According to r2SCAN+U, MgNiSiO4 (Pnma) (at 600 K) has a third-order force as a percentage of the second-order force for classical thermal displacements of 19, a percentage of the inverse lifetime of heat-carrying phonons due to four-phonon collisions of 8 and a coherence contribution to lattice thermal conductivity in percent of 12. At the r2SCAN level, L1₂-ordered AgPt$_3$ shows a one-dimensional r.m.s. amplitude of vibration of platinum atoms at 0 K of 0.031 angstrom and a one-dimensional r.m.s. amplitude of vibration of silver atoms at 0 K of 0.034 angstrom. According to r2SCAN, Ba3YRu2O9 (P63/mmc) has an average phonon frequency of the Ba atoms of 90 1/cm, an average phonon frequency of the Y atoms of 209 1/cm, an average phonon frequency of the Ru atoms of 267 1/cm and an average phonon frequency of the O atoms of 380 1/cm. According to r2SCAN, SrCu2GeSe4 (Ama2) has an ε$_∞$ of 8.22, an ionic dielectric constant of 4.00, a refractive index n of 2.87, a birefringence Δn of 0.300, an optical reflectivity at photon energies below E$_g$ of 0.233 and an electronic polarizability of 32.2 Å³ per formula unit. According to r2SCAN+U, AlFeO$_6$Sr$_2$ (P4/mmm) (at 600 K) (remark: metallic, and in good metals electrons carry most of the heat; the lattice part leaves out scattering by electrons, so may be too high) has a lattice thermal conductivity κ$_L$ in the a direction of 4.1 W/m·K, a κ$_{lat}$ (b axis) of 4.1 W/m·K and a c-axis lattice thermal conductivity of 3.2 W/m·K. According to r2SCAN, sodium metaborate (NaBO$_2$) (R$\bar{3}$c) has a shortest B–O distance of 1.31 angstrom and a shortest Na–O distance of 2.44 angstrom. At the r2SCAN+rVV10 level, NbBr4 (C2/m) (at 600 K) shows a lattice thermal conductivity κ$_L$ in the a direction of 0.35 W/m·K, a κ$_{lat}$ (b axis) of 2.0 W/m·K and a c-axis lattice thermal conductivity of 0.35 W/m·K. At the r2SCAN level, AgInMg$_2$S$_4$ (Cm) shows an rms vibrational amplitude of Ag in the a direction at 298 K of 0.180 angstrom, a root mean square displacement (RMSD) of Ag along the crystallographic b axis at 298 K of 0.204 angstrom, a u$_{rms}$ of Ag along c at 298 K of 0.200 angstrom, an rms vibrational amplitude of Mg in the a direction at 298 K of 0.132 angstrom, a root mean square displacement (RMSD) of Mg along the crystallographic b axis at 298 K of 0.119 angstrom and a u$_{rms}$ of Mg along c at 298 K of 0.125 angstrom. At the r2SCAN level, F$_6$Pb$_2$Zn (P4$_2$/ncm) (remark: has imaginary modes) shows a minimum phonon frequency (negative if imaginary) of -62 1/cm and a maximum phonon frequency of 510 1/cm. At the r2SCAN level, ordered Ga$_{0.25}$Al$_{0.75}$N (Pmn2$_1$) (at 600 K) shows a phonon thermal conductivity (κ$_{ph}$) of 47 W/m·K, a lattice thermal conductivity without isotope scattering of 48 W/m·K, a lattice thermal conductivity including grain-boundary scattering (100 nm grains) of 20 W/m·K, a lattice thermal diffusivity α$_L$ of 14 mm²/s, a constant-volume heat capacity of 3.40 MJ/(m³ K) and a specific-heat-weighted anharmonic phonon linewidth in percent of frequency of 0.64. According to r2SCAN + spin-orbit coupling, mobile electrons in germanium selenide (GeSe) (R$\bar{3}$m) (remark: The undoped crystal's own electrons and holes change the coefficient by 10 μV/K or more up to 10¹⁹ per cm³ at 300 K, up to 10²⁰ at 600 K and up to 10²⁰ at 900 K, and the second set's often at heavier doping and lower temperature too. Those values hang on the gap, and on giving electrons and holes the same relaxation time. r2SCAN usually makes a gap too narrow. HSE06 gives these bands a gap of 0.23 eV) has a S at carrier concentration 1e+18 cm⁻³ and T = 600 K of -98 uV/K, a S at carrier concentration 1e+19 cm⁻³ and T = 600 K of -141 uV/K, a S at carrier concentration 1e+20 cm⁻³ and T = 600 K of -187 uV/K and a S at carrier concentration 1e+21 cm⁻³ and T = 600 K of -74 uV/K. According to r2SCAN+rVV10, Bi$_3$InSe$_6$ (R3m) (at 300 K) has a median MFP of heat-carrying phonons of 15 nm, a median v$_g$ of heat-carrying phonons of 1.4 km/s and a median relaxation time τ of the heat carriers of 9.4 ps.